First-principles data

At the GGA-PBE level, AlGaRb$_6$O$_6$ (Cm) ((001) plane strained biaxially by -1.2%) shows a longest distance from O to its first shell of neighbours of 1.969 Å and a strain normal to the (001) plane of 1.409 %.

According to GGA-PBE, VCrO$_4$ (Cmmm) (-3% uniaxial strain parallel to [001]) has a longest distance from O to its first shell of neighbours of 1.955 Å and a mean transverse strain of 0.918 %.

At the GGA-PBEsol level, SnSiO$_4$ (Cmmm) ((010) plane strained biaxially by -1%) shows a longest distance from O to its first shell of neighbours of 2.287 Å and a strain normal to the (010) plane of 0.233 %.

According to GGA-PBE, FeNaO$_2$ (C2/m) ((001) plane strained biaxially by -0.75%) has a longest distance from O to its first shell of neighbours of 2.102 Å and a strain normal to the (001) plane of 0.386 %.

According to GGA-PBEsol, MgBi2O5 (Cmcm) (at 6 GPa) has a longest distance from O to its first shell of neighbours of 2.464 Å and a change in volume of -5.275 %.

At the GGA-PBE level, Ta$_2$O$_5$ (Cmmm) (-3% uniaxial strain parallel to [100]) shows a longest distance from O to its first shell of neighbours of 2.265 Å and a mean transverse strain of 0.933 %.

According to r2SCAN meta-GGA, GeSi$_2$O$_6$ (C222) has a longest distance from O to its first shell of neighbours of 1.724 Å.

At the DFT-LDA level, Mg7ZnO8 (Cmmm) (-2.25% uniaxial strain along [100]) shows a longest distance from O to its first shell of neighbours of 2.098 Å and a mean transverse strain of 0.468 %.

At the GGA-PBE level, Cd4SbB3O10 (Cm) (-2% biaxial strain in the (010) plane) shows a longest distance from O to its first shell of neighbours of 1.999 Å and a strain normal to the (010) plane of 1.590 %.

At the GGA-PBEsol level, GeSiN$_2$O (P2$_1$) (-1% uniaxial strain parallel to [010]) (remark: doubtful) shows a longest distance from O to its first shell of neighbours of 1.779 Å.

At the r2SCAN meta-GGA level, karrooite (MgTi2O5) (Cmcm) (+1% biaxial strain in the (100) plane) shows a longest distance from O to its first shell of neighbours of 2.220 Å and a strain normal to the (100) plane of -0.802 %.

At the GGA-PBE level, AlInCu$_2$O$_4$ (P2/m) ((001) plane strained biaxially by -0.8%) shows a longest distance from O to its first shell of neighbours of 2.200 Å and a strain normal to the (001) plane of 0.378 %.

According to GGA-PBE, TiO$_2$(B) ((001) plane strained biaxially by +1.6%) has a longest distance from O to its first shell of neighbours of 2.167 Å and a strain normal to the (001) plane of -1.273 %.

At the r2SCAN meta-GGA level, BaSnZr2O6 (Pmm2) shows a longest distance from O to its first shell of neighbours of 2.375 Å.

At the GGA-PBEsol level, Ta$_3$HfO$_8$ (Pmmm) (-1.5% uniaxial strain parallel to [010]) shows a longest distance from O to its first shell of neighbours of 2.088 Å and a mean transverse strain of 0.422 %.

At the GGA-PBE level, GaAlO3 (Cm) (-1% uniaxial strain along [010]) shows a longest distance from O to its first shell of neighbours of 2.074 Å and a mean transverse strain of 0.247 %.

According to r2SCAN meta-GGA, Li$_2$SiO$_3$ (Cmc2$_1$) has a longest distance from O to its first shell of neighbours of 1.686 Å.

At the GGA-PBE level, NiFeO$_2$ (C2/m) ((100) plane strained biaxially by -1%) shows a longest distance from O to its first shell of neighbours of 2.153 Å and a strain normal to the (100) plane of 1.249 %.

At the GGA-PBEsol level, NaH2As3O9 (P-1) (-0.5% biaxial strain in the (001) plane) shows a longest distance from O to its first shell of neighbours of 1.860 Å and a strain normal to the (001) plane of 0.431 %.

According to GGA-PBEsol, IrTiO$_4$ (P2$_1$/c) (-1% uniaxial strain parallel to [001]) has a longest distance from O to its first shell of neighbours of 2.015 Å and a mean transverse strain of 0.388 %.

At the GGA-PBE level, HfZrSr$_2$O$_6$ (Amm2) shows a longest distance from O to its first shell of neighbours of 2.121 Å.

At the DFT-LDA level, Ti$_3$ZrO$_8$ (C2/m) (under an applied pressure of 12 GPa) shows a longest distance from O to its first shell of neighbours of 2.044 Å and a change in volume of -5.142 %.

At the GGA-PBEsol level, AlTaO4 (Cmmm) (at 9 GPa) shows a longest distance from O to its first shell of neighbours of 1.972 Å and a change in volume of -3.609 %.

According to GGA-PBE, ZnMgO$_2$ (Pm) ((001) plane strained biaxially by +0.5%) has a longest distance from O to its first shell of neighbours of 2.186 Å and a strain normal to the (001) plane of -0.287 %.